Computed values

1. monoclinic Ga3Ir2Sr2 (space group No. 12): r2SCAN meta-GGA spectral position of the reflectivity minimum 450 nm, reflectance at the dip 38 %
2. VW3(PO4)6 (space group P1): r²SCAN+U shifted to the HSE06 gap theoretical excess of the optical onset over the energy gap 0.12 eV, photon energy at which the direct absorption coefficient reaches 10 μm⁻¹ 4.24 eV, α_direct at λ = 589 nm 4.3 per μm, η_max of an ideal 0.5 μm thick solar cell (direct transitions only) 24.5 %
3. rhombohedral CuPt12Co6 (space group No. 148): r2SCAN meta-GGA Co 3d PDOS at EF (states/eV/Co atom) 0.91, Pt 5d PDOS at EF (states/eV/Pt atom) 0.61, Cu 3d PDOS at EF (states/eV/Cu atom) 0.22
4. triclinic C12H18Cd3N12O2S4 (space group No. 2): r²SCAN+rVV10 electric field gradient (EFG) Vzz at oxygen nuclei 9.95 ×10²¹ V/m², quadrupole asymmetry parameter for oxygen 0.20, abs(CQ) for O 6.16 MHz, position of the highest-frequency peak in the oxygen NQR spectrum 1.83 MHz